According to r2SCAN, La5Sn2As (I4/mcm) has an elastic constant (C11) of 89.2 GPa, an elastic constant (C12) of 26.9 GPa, an elastic constant (C13) of 33.2 GPa, an elastic constant (C33) of 50.7 GPa, an elastic constant (C44) of 18.5 GPa and an elastic constant (C66) of 25.4 GPa.

At the r²SCAN+U+rVV10 level, KFe2I8 (C2/m) shows a calculated least direct gap of 0.80 eV and a calculated band gap with spin-orbit coupling of 0.62 eV.

According to r2SCAN, Ti2TaMo (Immm) has a states at the Fermi level of 1.10 per eV per atom.

At the r2SCAN level, Sc5ZnGa4 (P4/mmm) shows a mean Bader basin volume (Sc) of 12.2 Å³, a mean Bader basin volume (Zn) of 23.5 Å³ and a mean Bader basin volume (Ga) of 25.2 Å³.